With DFT-r2SCAN, we obtain for an O atom (bonded to 2 In and 1 Ga; 2.48 Å from the defect) at an O vacancy holding one H (charge -1; as H on metal; the missing O was bonded to 3 In and 1 Ga; nearest metals In at 1.6 Å, Ga at 1.7 Å, In at 2.4 Å, In at 2.4 Å and Ga at 3.6 Å) in amorphous In-Ga oxide (In:Ga = 1:1) (remark: not checked against measurements; a learned potential made the glass; metals trap two of the electrons, and in HSE06 such forms are almost never as stable as charge +1; without the cell's charged background, about 0.2 eV higher per unit of positive charge; with the core hole its sign may differ) an initial-state O 1s binding-energy shift (relative to its element's mean in the defect-free film) of -0.06 eV and an initial-state O 1s binding-energy shift (relative to the same atom without the defect) of 0.20 eV. With PBEsol ΔSCF on r2SCAN+rVV10 geometries, we obtain for a surface O atom (bonded to 2 Ga, and to B of the adsorbate; 0.2 Å above the adsorbate-free surface's top heavy atom) beside reacted BCl3 (split into BCl2 (on Ga and O) and Cl (on Ga)) on bare β-Ga2O3(010) (coverage 0.73 per nm²) (remark: its lab check passed, but had no case like this; the surface is metastable, as it has a lower form; other products may be lower) a core-level O 1s binding energy (from the vacuum level of the adsorbate-free surface, calibrated to one measured line) of 538.28 eV and a core-level O 1s binding-energy shift (relative to the substrate's own line) of 1.86 eV.